First-principles data

crystal  system  functional  remark  result
amorphous phase of LaAlO3  one Kr atom, bottleneck geometry for a single cell: centre to nearest atom of the empty glass 1.81 Å, shortest guest–glass separation Kr···O 2.56 Å  transition-state theory on r2SCAN+rVV10  not checked against measurements; a learned potential made the glass; bonds of the glass change; what the saddle joins is unconfirmed; the barrier is only a lower bound for its path; a lower path may be missing; uncertain by an order of magnitude or more; a real film may be far more permeable  log10 of the permeability in mol/(m s Pa) (that cell's, dilute gas, 25 °C) -70.7; log10 of the permeability in mol/(m s Pa) (that cell's, dilute gas, 200 °C) -49.9; log10 of the permeability in mol/(m s Pa) (that cell's, dilute gas, 400 °C) -39.4
amorphous phase of Sc2O3  one triplet O2 molecule  transition-state theory on r2SCAN on r2SCAN+rVV10 geometries  not checked against measurements; a learned potential made the glass; the search can miss sites where the gas takes an electron or reacts; for the intact gas, which may also react with the glass; may be too low, as a cell with no path isn't counted; uncertain by an order of magnitude or more; a real film may be far more permeable; in some cells what the saddle joins is unconfirmed, or the gas is partly an ion, which semilocal DFT favours, or some of the gas's spin passes to the glass, or a lower path may be missing, or the top is approximate, as no saddle converged, or one of the path's saddles is unconfirmed, so the barrier may be too low  log10 of the permeability in mol/(m s Pa) (dilute gas, 25 °C, median over 4 cells) -86.9; log10 of the permeability in mol/(m s Pa) (dilute gas, 200 °C, median over 4 cells) -60.7; log10 of the permeability in mol/(m s Pa) (dilute gas, 400 °C, median over 4 cells) -47.4
amorphous phase of La2Si2O7  one Ne atom  transition-state theory on r2SCAN+rVV10  not checked against measurements; a learned potential made the glass; uncertain by an order of magnitude or more; a real film may be far more permeable; in some cells the energy may include a settling of the glass, or the top is approximate, as no saddle converged, or the gas only turns or shifts at the saddle  log10 of the permeability in mol/(m s Pa) (dilute gas, 25 °C, median over 5 cells) -37.5; log10 of the permeability in mol/(m s Pa) (dilute gas, 200 °C, median over 5 cells) -28.7; log10 of the permeability in mol/(m s Pa) (dilute gas, 400 °C, median over 5 cells) -24.2; log10 of the permeability in mol/(m s Pa) (dilute gas, 900 °C, median over 5 cells) -19.8
amorphous phase of CaMgSi2O6  one Ar atom  transition-state theory on r2SCAN+rVV10  not checked against measurements; a learned potential made the glass; uncertain by an order of magnitude or more; a real film may be far more permeable; in some cells a lower path may be missing, or the top is approximate, as no saddle converged  log10 of the permeability in mol/(m s Pa) (dilute gas, 25 °C, median over 5 cells) -55.5; log10 of the permeability in mol/(m s Pa) (dilute gas, 200 °C, median over 5 cells) -40.3; log10 of the permeability in mol/(m s Pa) (dilute gas, 400 °C, median over 5 cells) -32.5; log10 of the permeability in mol/(m s Pa) (dilute gas, 900 °C, median over 5 cells) -24.7